Simulation summary

## NiSc gate electrode on HfSiO4
DFT (r2SCAN) results
remark: a learned potential made the glass
vacuum work function of the electrode cleaved from the insulator: 2.979 eV
unrelaxed work of separation: 2.364 J/m²

## crystalline NbTiN2 gate electrode on HfO2, interfacial oxygen 7 nm⁻²
DFT (r2SCAN) results
remark: a learned potential made the glass
vacuum work function of the electrode cleaved from the insulator: 6.363 eV

## largely disordered PtTl gate electrode on HfO2, interfacial oxygen 2 nm⁻²
DFT (r2SCAN) results
remark: a learned potential made the glass
vacuum work function of the electrode cleaved from the insulator: 4.704 eV
unrelaxed work of separation: 1.762 J/m²

## largely disordered Ni3Zr gate electrode on ZrO2, interfacial oxygen 2 nm⁻²
DFT (r2SCAN) results
remark: a learned potential made the glass
vacuum work function of the electrode cleaved from the insulator: 3.968 eV
unrelaxed work of separation: 3.928 J/m²

## largely disordered AuCd gate electrode on HfO2, interfacial oxygen 2 nm⁻²
DFT (r2SCAN) results
remark: a learned potential made the glass
vacuum work function of the electrode cleaved from the insulator: 5.018 eV
unrelaxed work of separation: 2.181 J/m²

## crystalline Ni3Ir gate electrode on Al2O3, interfacial oxygen 4.5 nm⁻²
DFT (r2SCAN) results
remark: a learned potential made the glass
vacuum work function of the electrode cleaved from the insulator: 5.966 eV
unrelaxed work of separation: 1.617 J/m²

## crystalline AuTi gate electrode on Al2O3
DFT (r2SCAN) results
remark: a learned potential made the glass
vacuum work function of the electrode cleaved from the insulator: 3.838 eV
unrelaxed work of separation: 2.903 J/m²

## largely disordered Al3Ir gate electrode on Al2O3, interfacial oxygen 7 nm⁻²
DFT (r2SCAN) results
remark: a learned potential made the glass
vacuum work function of the electrode cleaved from the insulator: 4.419 eV

## Pb3Zr gate electrode on ZrO2
DFT (r2SCAN) results
remark: a learned potential made the glass
vacuum work function of the electrode cleaved from the insulator: 3.703 eV
unrelaxed work of separation: 0.879 J/m²

## IrRu gate electrode on HfO2
DFT (r2SCAN) results
remark: a learned potential made the glass
vacuum work function of the electrode cleaved from the insulator: 4.673 eV
unrelaxed work of separation: 2.113 J/m²

## crystalline V3YN4 on amorphous HfO2
DFT (r2SCAN) results
remark: a learned potential made the glass
vacuum work function of the electrode cleaved from the insulator: 2.832 eV
unrelaxed work of separation: 2.417 J/m²

## crystalline Ta3Zr gate electrode on HfSiO4, interfacial oxygen 2 nm⁻²
DFT (r2SCAN) results
remark: a learned potential made the glass
vacuum work function of the electrode cleaved from the insulator: 3.769 eV
unrelaxed work of separation: 2.302 J/m²

## Mo3Si gate electrode on HfSiO4
DFT (r2SCAN) results
remark: a learned potential made the glass
vacuum work function of the electrode cleaved from the insulator: 4.058 eV
unrelaxed work of separation: 1.142 J/m²

## AlW gate electrode on Al2O3
DFT (r2SCAN) results
remark: a learned potential made the glass
vacuum work function of the electrode cleaved from the insulator: 4.224 eV
unrelaxed work of separation: 1.691 J/m²

## crystalline HfN gate electrode on ZrO2
DFT (r2SCAN) results
remark: a learned potential made the glass
vacuum work function of the electrode cleaved from the insulator: 2.803 eV
unrelaxed work of separation: 3.304 J/m²

## crystalline Ta3W on amorphous ZrO2 with 2 O/nm² between them
DFT (r2SCAN) results
remark: a learned potential made the glass
vacuum work function of the electrode cleaved from the insulator: 4.120 eV
unrelaxed work of separation: 3.435 J/m²

## Tl3W gate electrode on Al2O3
DFT (r2SCAN) results
remark: a learned potential made the glass
vacuum work function of the electrode cleaved from the insulator: 3.584 eV
unrelaxed work of separation: 0.357 J/m²

## crystalline MoZrC2 on amorphous ZrO2
DFT (r2SCAN) results
remark: a learned potential made the glass
vacuum work function of the electrode cleaved from the insulator: 3.451 eV
unrelaxed work of separation: 1.996 J/m²

## Hf3Si on amorphous ZrO2
DFT (r2SCAN) results
remark: a learned potential made the glass
vacuum work function of the electrode cleaved from the insulator: 3.607 eV
unrelaxed work of separation: 3.847 J/m²

## crystalline Nb3TiN4 gate electrode on ZrO2, interfacial oxygen 7 nm⁻²
DFT (r2SCAN) results
remark: a learned potential made the glass
vacuum work function of the electrode cleaved from the insulator: 6.637 eV

## crystalline Hf on amorphous ZrO2 with 4.5 O/nm² between them
DFT (r2SCAN) results
remark: a learned potential made the glass
vacuum work function of the electrode cleaved from the insulator: 4.047 eV
unrelaxed work of separation: 3.750 J/m²

## crystalline HfTaC2 gate electrode on HfO2, interfacial oxygen 4.5 nm⁻²
DFT (r2SCAN) results
remark: a learned potential made the glass
vacuum work function of the electrode cleaved from the insulator: 4.949 eV

## Ti3Re gate electrode on Al2O3
DFT (r2SCAN) results
remark: a learned potential made the glass
vacuum work function of the electrode cleaved from the insulator: 3.443 eV
unrelaxed work of separation: 3.400 J/m²

## AlNb gate electrode on HfO2
DFT (r2SCAN) results
remark: a learned potential made the glass
vacuum work function of the electrode cleaved from the insulator: 4.106 eV
unrelaxed work of separation: 2.170 J/m²

## largely disordered AgAl gate electrode on Al2O3, interfacial oxygen 4.5 nm⁻²
DFT (r2SCAN) results
remark: a learned potential made the glass
vacuum work function of the electrode cleaved from the insulator: 4.745 eV

## largely disordered PbTi gate electrode on HfO2, interfacial oxygen 2 nm⁻²
DFT (r2SCAN) results
remark: a learned potential made the glass
vacuum work function of the electrode cleaved from the insulator: 3.924 eV
unrelaxed work of separation: 2.796 J/m²

## crystalline Ta3YN4 gate electrode on HfO2, interfacial oxygen 2 nm⁻²
DFT (r2SCAN) results
remark: a learned potential made the glass
vacuum work function of the electrode cleaved from the insulator: 4.438 eV
unrelaxed work of separation: 4.015 J/m²

## crystalline Mo3AlN4 gate electrode on ZrO2, interfacial oxygen 4.5 nm⁻²
DFT (r2SCAN) results
remark: a learned potential made the glass
vacuum work function of the electrode cleaved from the insulator: 5.894 eV

## largely disordered LuNi gate electrode on ZrO2, interfacial oxygen 2 nm⁻²
DFT (r2SCAN) results
remark: a learned potential made the glass
vacuum work function of the electrode cleaved from the insulator: 3.201 eV
unrelaxed work of separation: 4.668 J/m²

## largely disordered Cr3Tl gate electrode on Al2O3, interfacial oxygen 7 nm⁻²
DFT (r2SCAN) results
remark: a learned potential made the glass
vacuum work function of the electrode cleaved from the insulator: 4.209 eV

## crystalline Zr3Mg gate electrode on Al2O3
DFT (r2SCAN) results
remark: a learned potential made the glass
vacuum work function of the electrode cleaved from the insulator: 3.854 eV
unrelaxed work of separation: 3.407 J/m²

## Ba3Co gate electrode on HfO2
DFT (r2SCAN) results
remark: a learned potential made the glass
vacuum work function of the electrode cleaved from the insulator: 2.366 eV